1. monoclinic Mg2Ba2As2O in C2/m, #12, n-type conduction: r²SCAN with spin–orbit coupling 900 K Seebeck coefficient when doped to 1e+18 carriers per cubic centimeter -537 μV/K, 900 K Seebeck coefficient when doped to 1e+19 carriers per cubic centimeter -341 μV/K, 900 K Seebeck coefficient when doped to 1e+20 carriers per cubic centimeter -165 μV/K, 900 K Seebeck coefficient when doped to 1e+21 carriers per cubic centimeter -81 μV/K
2. trigonal OsCoBaO6 in P312, #149, 600 K: r²SCAN+U κ_ph 2.7 W/mK, monoisotopic lattice thermal conductivity 2.7 W/mK, κ_ph with boundary scattering for 100 nm grains 2.3 W/mK, lattice component of thermal diffusivity 1.0 mm²/s, isochoric heat capacity per unit volume 2.70 MJ/(m³ K), heat-capacity-weighted anharmonic phonon linewidth as a percentage of frequency 3.2
3. TiTe4 in P4/mcc: r2SCAN meta-GGA T_c (μ* = 0.10) 0.00 K, T_c (μ* = 0.16) 0.00 K
4. orthorhombic Ca2PF in Pmmn, #59, 300 K: r2SCAN meta-GGA cubic anharmonic force as a percentage of the harmonic force at classical thermal displacements 19, four-phonon scattering as a percentage of all scattering of heat-carrying phonons 11, wave-like tunneling share of κ_L in percent 4